Calculated properties

Calculations on the ruthenium cobalt lead oxide RuCoPbO6 in P312 with PBEsol yield a heat of formation of -1.04 eV atom⁻¹.